At the optB88-vdW+U level, trigonal cadmium nickel bromide (CdNi₂Br₆) (P3̄1m) shows a volume per atom of 26.0 Å³/atom. According to HSE06, AlSe2 (P1) (on the lattice of GaSe2) has an incompressibility of 17 GPa. At the PBEsol level, rock-salt HgSe (Fm-3m) (started as rocksalt) shows a formation energy per atom of -0.12 eV/atom. When HgSe (α, F-43m) is measured, the formation enthalpy is -58 kJ/mol (298 K, average of high-temperature measurements, third law vapour pressure). At the vdW-DF-cx level, tetragonal CuPN₂ (I4̄2d) (-0.8% equibiaxial strain in (100)) shows a strain energy per atom of 1.200 meV atom⁻¹ and a mean in-plane stress σ_∥ (positive = tensile) of -2.454 GPa. At the PBEsol level, rhombohedral lutetium copper oxide (LuCuO₂) (R3̄m) (ε_[11̄00] = -0.8%, uniaxial) shows a strain energy per atom of 0.562 meV atom⁻¹ and an axial stress under uniaxial loading (tensile positive) of -1.238 GPa. At the TM level, trigonal In₄NPBi₂ (P3m1) shows a D(E) averaged from about 0.2 eV below to about 0.2 eV above E_F of 0.401 states/eV per atom. According to r2SCAN, Co2CuNi2Al5 (Amm2) (remark: doubtful: it includes the strain energy of another functional's geometry) has a formation energy per atom of -0.53 eV/atom. At the EAM (force field) level, tetragonal Mg-Zr-Au compound Mg₂ZrAu (I4/mmm) (remark: doubtful: it relaxed to a cell whose proportions differ from the given one's by over 8%) shows a volume per atom of 20.5 Å³/atom. According to SevenNet-0 (machine-learned potential), tetragonal yttrium copper oxide (YCu₂O₄) (I4₁/a) (remark: without LO-TO splitting) has a maximum zone-center phonon frequency (no LO-TO splitting) of 591 cm^-1. At the r2SCAN level, pyrite-type lithium superoxide (at p = 2.5 GPa) shows a lattice parameter along the a axis of 4.709 Å, a ρ of 2.476 g/cm^3, an average distance from each atom to its closest neighbor of 1.574 Å, a shortest O nearest-neighbour distance of 1.340 Å, a d_max from O to its first coordination shell of 1.340 Å and a volumetric strain of -3.796 %. At the PBEsol level, cubic lithium germanide (Li₃Ge) (Fm3̄m) shows a formation energy per atom of -0.34 eV/atom. According to PBEsol, hexagonal Os₂BC (P6̄m2) has a volume per atom of 10.1 Å³/atom.